α-quartz SiO2 [P3221], C on Si's site next to F on O's site, charge -1, atom: Si with 1 F at 1.66 Å, 3 O at 1.66 to 1.74 Å and 1 C at 2.15 Å, 1.1 Å from the defect by r²SCAN => Bader charge of Si (ground state) 3.15 e, change in the Bader charge of Si (from the perfect crystal) -0.08 e
gas-phase dissociative ionization e⁻ + Ru(PMe3) → Ru⁺ + PMe3 + 2 e⁻ by r2SCAN-D4//ωB97X-D3(BJ) (remark: not checked against measurements; an atom's spin-orbit lowering may be too small) => thermochemical threshold energy at 0 K 9.06 eV